DFT results

| Compound | System | Theory | Remark | Nuclear quadrupole coupling constant C_Q of ¹⁷O [MHz] |
|---|---|---|---|---|
| am-InGaZnO4 | O atom (bonded to 1 In and 2 Ga; 2.89 Å from the defect) at an O vacancy (charge +2; the missing O was bonded to 2 In and 1 Ga; nearest metals In at 2.3 Å, Ga at 2.9 Å, In at 3.0 Å, Ga at 3.7 Å and Ga at 3.8 Å) | HSE06 on r2SCAN geometries | such values missed their lab check; a learned potential made the glass | 4.74 |